DFT results

According to Tsu-Esaki tunnelling with the PBEsol/HSE06 barrier and PBEsol band mass, the TiN/2.65 nm HfO2/0.5 nm SiO2 gate stack with 2 N in the O layer and 4 Pt in the contact atomic layer has a log₁₀ of the gate current density Jg of -7.85 A/cm². At the Tsu-Esaki tunnelling with the PBEsol/HSE06 barrier and PBEsol band mass level, the ZrN/HfO2 (2.3 nm)/SiO2 (0.7 nm) gate stack with 2 Al in the cap plane, 3 vacancies in the oxygen plane, 4 vacancies in the contact plane and 3 O in the second plane shows a log₁₀ of the gate current density Jg of -4.95 A/cm². At the Tsu-Esaki tunnelling with the PBEsol/HSE06 barrier and PBEsol band mass level, the TiC/HfO2/SiO2 structure (t_HfO2 = 2.2 nm, t_SiO2 = 0.4 nm) whose cap plane contains 1 Al, oxygen plane 3 empty site(s), contact plane 4 empty site(s) and second plane 1 N plus 2 O shows a log₁₀ of the gate current density Jg of -6.21 A/cm². According to Tsu-Esaki tunnelling with the PBEsol/HSE06 barrier and PBEsol band mass, the MoC/2.2 nm HfO2/0.5 nm SiO2 gate stack whose O layer contains 1 C and 2 N has a log₁₀ of the gate current density Jg of -4.57 A/cm². According to Tsu-Esaki tunnelling with the PBEsol/HSE06 barrier and PBEsol band mass, the WC electrode on the HfO2/SiO2 bilayer (2.6 nm/0.5 nm) with 2 C at the O plane and 1 Y at the cap plane has a log₁₀ of the gate current density Jg of -7.71 A/cm².